| Formula | System | Theory | Remark | Result |
|---|---|---|---|---|
| (2×1)-reconstructed Si(100) surface with each dimer atom capped by a single H | etch step (*Si)2(*SiH)SnH + F2(g) → (*Si)(*SiH)SnHF + *SiF (F2 breaking the Sn-Si back bond; Sn in place of the reacting Si atom), 1.18 nm² surface cell | r2SCAN+rVV10 | - | zero-point term in the energy of reaction, referenced to the separated reactants 0.04 eV |
| otherwise H-terminated 4H-SiC(000-1) with bilayer steps | reaction H(g) + SiH3* → SiH2* + H2(g) (abstraction by a radical) at a surface Si atom at a step's edge, next to an H-covered Si atom, in-plane cell area 2.62 nm² | r2SCAN+rVV10 | - | difference in zero-point energy between the separated products and the separated reactants (products minus reactants) 0.02 eV |
| (111)-oriented germanium in which every top surface atom carries one H atom | etch step (*Ge)GeF3 + HF(g) → *GeH + GeF4(g) (HF breaking the last Ge-Ge back bond; once the site has reacted with 2 HF), 1.25 nm² surface cell | r2SCAN+rVV10 | may include the relief of strain in an etched pit; other bonds change too; the product probably lies well above its usual form | zero-point correction ΔE_ZPE to the energy of reaction from isolated reactants to isolated products -0.03 eV |
| otherwise clean Si(001)-2×1 with rebonded SB steps | reaction CH3* + H* → CH4(g) (recombinative desorption) at the two atoms of the upper terrace's last dimer (Ge-CH3 and Ge-H), 4.73 nm² cell | r2SCAN+rVV10 | a structure isn't fully relaxed; other bonds change too; the steps were kept buckled, though a level form with spins is lower in some methods; the surface rearranged as it relaxed | ZPE correction to the reaction energy, with separated products as the final state 0.01 eV |
| amorphous Si₃N₄ surface terminated with 4.3 NH₂ and 4.3 NH per nm² | etch step (*N)3Si(NH2) + HF(g) → (*N)2SiF(NH2) + *NH (HF breaking the Si-N back bond, with a neighbouring group of the surface as the proton's relay), Si site with initial Si-N bond lengths of 1.73, 1.73, 1.79 and 1.79 Å, cleavage of the 1.79 Å bond, 1.16 nm² surface cell | r2SCAN+rVV10 | its edge-sharing tetrahedra may be unusually reactive; one patch of a glass that a learned potential made; one site of one small amorphous model; the surface is metastable, as it has a lower form | zero-point term in the energy of reaction, referenced to the separated reactants 0.13 eV |
| monolayer MoS2, with one top S in 16 missing | etch step NF3(g) → F (on 2 Mo) + NF2 (near the surface, with no covalent bond to it) (NF3 breaking its N-F bond), 1.40 nm² surface cell | r2SCAN+rVV10 | the path was followed in a higher electronic state | zero-point term in the energy of reaction, referenced to the separated reactants -0.03 eV |
| GaN(0001), with three Cl for every four top Ga atoms | etch step *GaCl2 + HF(g) → *GaCl2-F + H (on 1 N) (HF splitting its H-F bond), 1.05 nm² surface cell | r2SCAN+rVV10 | other bonds change too; the polar slab has an unscreened field; the product isn't quite the equation's | zero-point correction to ΔE_r, infinitely separated reactants to product 0.13 eV |
| (101) surface of α-cristobalite SiO₂ with 4.9 Q³ silanols per nm² | reaction O-SiH2I* + H → O-SiH2* + HI (ligand's removal by a hydrogen atom; following O-H* + SiH2I2 → O-SiH2I* + HI; the grafted Si is bonded to one O of the surface), 1.63 nm² supercell | r2SCAN+rVV10 | - | ΔZPVE from isolated reactants to isolated products 0.07 eV |